First-principles data

r²SCAN run on Cs₃Pb₂F₇ (Cmc2₁, No. 36) finished: max. piezoelectric shear coefficient d_shear = 64.9 pC/N, max. thickness-shear k² = 23.1 %
a symmetry test for piezoelectricity run on LiBaBr₃ (Cmcm, No. 63) finished: max. piezoelectric shear coefficient d_shear = 0.0 pC/N
a symmetry test for piezoelectricity run on alpha-NaOH finished: max. piezoelectric shear coefficient d_shear = 0.0 pC/N
a symmetry test for piezoelectricity run on InSbF₆ (R-3, No. 148) finished: max. piezoelectric shear coefficient d_shear = 0.0 pC/N